Calculations on an Al atom (in CH3Al; bonded to C, and to 3 Ge of the surface) of the adsorbed product of the step AlMe2* → AlMe* + Me* (earlier: AlMe3 monomer dissociates at its bond to Me) on bare Ge(100) slab with p(2×2) dimer buckling (0.78 nm⁻² coverage) with r2SCAN+rVV10 (remark: the product may have lower forms) yield an internuclear distance of the aluminum-carbon bond of 1.95 Å, a shortest adsorbate–surface Al–Ge distance of 2.48 Å, a max. Al-Ge bond length (adsorbate-substrate) of 2.80 Å and a z coordinate relative to the highest non-hydrogen atom of the slab without adsorbate of 0.9 Å.